First-principles data

According to r²SCAN, the Mn-Ni-Al compound MnNi₉Al₂ (space group #123) has an average Mn Bader charge of 0.69 e, an average Ni Bader charge of -0.53 e and an average Al Bader charge of 2.04 e.
At the r²SCAN level, Y7SiSe5 (space group Cmcm) shows an average Y Bader charge of 1.54 e, an average Si Bader charge of -2.54 e and an average Se Bader charge of -1.65 e.
According to r²SCAN, the Hf-Ti-Mn-Ru compound HfTiMnRu (space group #216) has an average Hf Bader charge of 1.33 e, an average Ti Bader charge of 1.31 e, an average Mn Bader charge of -0.72 e and an average Ru Bader charge of -1.91 e.
At the r²SCAN level, YFeBN (space group #129) shows an average Y Bader charge of 1.93 e, an average Fe Bader charge of 0.07 e, an average B Bader charge of 0.14 e and an average N Bader charge of -2.14 e.
According to r²SCAN, the Gd-Rh-Cd compound Gd₃Rh₂Cd₃ (space group #189) has an average Gd Bader charge of 1.44 e, an average Rh Bader charge of -1.47 e and an average Cd Bader charge of -0.45 e.
At the r2SCAN+rVV10 level, the Pd-Au-Bi compound PdAu₂Bi₄ (space group #166) shows an average Pd Bader charge of -0.40 e, an average Au Bader charge of -0.63 e and an average Bi Bader charge of 0.42 e.
According to r2SCAN+U, Li₂Cr(PO₄)₂ (space group #9) has an average Li Bader charge of 0.91 e, an average Cr Bader charge of 2.18 e, an average P Bader charge of 3.89 e and an average O Bader charge of -1.47 e.
At the r²SCAN level, Ba₂AmSbO₆ (space group #148) shows an average Ba Bader charge of 1.58 e, an average Am Bader charge of 2.06 e, an average Sb Bader charge of 3.01 e and an average O Bader charge of -1.37 e.